First-principles data

Within r2SCAN, the (001) surface of W2Cr in Cmcm (8.7 Å film) is found to have a mean distance to the nearest neighbour of 2.590 Å, a distance between the film's outermost nuclei of 6.544 Å and a shortest distance between two atoms of 2.530 Å.
ZrSeHI in R3m was studied in rev-vdW-DF2, where its formation energy equals -1.1 eV per atom.
Within HSE06, an In dopant on a Pd site (InPd) (site 1 of 5) in NbPd14Zn in P4/mmm (1 in 28) is found to have a density of states within about 0.4 eV of the Fermi level of 0.602 states/eV per atom.
ErAuCu4 in F-43m was studied in PBEsol (remark: doubtful), where its density of states within about 0.4 eV of the Fermi level equals 1.219 states/eV per atom.
Ti5MoRu4 in P4/mmm was studied in r2SCAN, where its lattice constant a equals 3.074 Å, its lattice constant c equals 15.54 Å, its density equals 8.363 g/cm³, its mean distance to the nearest neighbour equals 2.661 Å and its shortest distance between two atoms equals 2.641 Å.
A neutral vacancy on the Mn sublattice (VMn) in Mn2GeI6 in P-31m (27-atom cell) was studied in r²SCAN+rVV10 (remark: not the ground state), where its mean outward shift of the defect site's first shell of neighbours equals 0.051 Å and its largest shift of a host atom equals 0.182 Å.
Pd4Te in P-42_1c was studied in LDA, where its density of states within about 0.2 eV of the Fermi level equals 0.421 states/eV per atom.
A Sn dopant on a Sb site (SnSb) (5-fold site) in CuTi2Sb3 in P-4m2 (1 in 12) was studied in r²SCAN+SOC, where its density of states within about 0.4 eV of the Fermi level equals 0.688 states/eV per atom.
An In dopant on a Ti site (InTi) in pseudobrookite magnesium dititanate (1 in 12) was studied in HSE06, where its calculated widest gap near the Fermi level equals 2.372 eV, its calculated gap between filled and empty levels equals 2.135 eV, its net spin moment of the cell equals 1 μB and its largest spin moment on one atom equals 0.696 μB. Experiment gives undoped MgTi2O5 (pseudobrookite, Cmcm) a band gap of 3.4 eV.
Within r2SCAN, a neutral Li antisite on the Sb site (LiSb) in Li2PdSb in F-43m (32-atom cell) is found to have a density of states within about 0.4 eV of the Fermi level of 0.301 states/eV per atom.
the YRhAu2(100) surface in I-4m2 (12.5 Å film) was studied in PET-MAD-S 1.6 (machine-learned potential), where its surface energy equals 1.4 J/m².
A Ga dopant on a B site (Ga_B) in hexagonal vanadium diboride (1 in 16) was studied in r²SCAN+SOC (remark: doubtful: it includes the strain energy of another functional's geometry), where its substitution energy equals 4.3 eV.